{"formula": "beta-silicon nitride", "sg": "P63/m, hexagonal", "case": "C-on-N substitution adjacent to a B-on-Si substitution, charge +2, C1 symmetry, atom: the defect's B, with 3 N as neighbours", "xc": "DFT-r2SCAN", "largest principal self-force constant with all other atoms frozen [eV/Å²]": 39.9, "on-site IFC (intermediate axis, other atoms fixed) [eV/Å²]": 33.6, "on-site force constant along the softest direction (all other atoms fixed) [eV/Å²]": 14.2}
{"formula": "4H-SiC", "sg": "P63mc", "case": "N on C's site next to interstitial O, 4H polytype, charge -1, Cs symmetry, atom: the defect's N, with 4 Si as neighbours", "xc": "DFT-r2SCAN", "remark": "further local modes may be missing", "largest principal self-force constant with all other atoms frozen [eV/Å²]": 31.1, "on-site IFC (intermediate axis, other atoms fixed) [eV/Å²]": 24.0, "on-site force constant along the softest direction (all other atoms fixed) [eV/Å²]": 9.96}
{"formula": "silicon", "case": "N interstitial adjacent to As on a lattice site, charge 0, Cs symmetry, atom: the defect's N, with 3 Si as neighbours", "xc": "DFT-r2SCAN", "largest principal self-force constant with all other atoms frozen [eV/Å²]": 42.7, "on-site IFC (intermediate axis, other atoms fixed) [eV/Å²]": 15.7, "on-site force constant along the softest direction (all other atoms fixed) [eV/Å²]": 3.15}
{"formula": "alpha-quartz SiO2", "sg": "P3221", "case": "N on O's site next to P on Si's site, charge 0, C1 symmetry, atom: the defect's P, with 1 N and 3 O as neighbours", "xc": "DFT-r2SCAN", "largest principal self-force constant with all other atoms frozen [eV/Å²]": 79.6, "on-site IFC (intermediate axis, other atoms fixed) [eV/Å²]": 52.8, "on-site force constant along the softest direction (all other atoms fixed) [eV/Å²]": 48.4}